First-principles data

A two-dimensional (2D) nanosheet of ScSCl (#59) (3 layers thick) was studied in HSE06+D3, where its ionization potential (IP) equals 7.39 eV.
Within r2SCAN, the (10-10) surface of Na3Ba3AsSb2 (P-62m) (7.2 Å film) is found to have an ionization potential (IP) of 2.94 eV.
WInO₄(001) surface (#14) (t_film = 10.6 Å) was studied in r2SCAN, where its ionization potential (IP) equals 6.21 eV.
A two-dimensional (2D) nanosheet of Sb₄SSeTe₄ (#8) (1 layer thick) was studied in r2SCAN+D3(BJ) (remark: doubtful), where its ionization potential (IP) equals 5.01 eV.
Within HISS, Fr₅HF₄(001) surface (#87) (t_film = 9.2 Å) is found to have an ionization potential (IP) of 4.12 eV.
Within HSE06, a (110) slab of SrMnZrN₃ (roughly 9 angstroms thick, using the ordered phase's crystallographic axes, outermost strontium atoms replaced by barium) (remark: doubtful) is found to have an ionization potential (IP) of 2.86 eV.
Within HISS, NiMoO₄(110) surface (#63) (t_film = 14.1 Å) is found to have an ionization potential (IP) of 6.89 eV.
Within PBEsol, the point defect S_Se in a sheet of ScAgP₂Se₆ (substitution level 1/18) is found to have an ionization potential (IP) of 5.62 eV.
MgCd₄O₅(001) surface (#87) (t_film = 4.6 Å) was studied in HSE06, where its ionization potential (IP) equals 5.52 eV.
Within HSEsol, ZnO(010) surface (#61) (t_film = 9.6 Å) is found to have an ionization potential (IP) of 6.93 eV. In the lab, ZnO (P63mc) shows an ionisation energy of 7.82 eV (photothreshold).
RbH₂OF(010) surface (#62) (t_film = 4.1 Å) was studied in HISS (remark: doubtful: the cells may differ in a second way, such as a distortion that only some of them made, so their differences needn't come from the stated change), where its ionization potential (IP) equals 8.23 eV.
The (010) surface of Na5InO4 (Pmmn) (7.6 Å film) was studied in r2SCAN+D4, where its ionization potential (IP) equals 3.69 eV.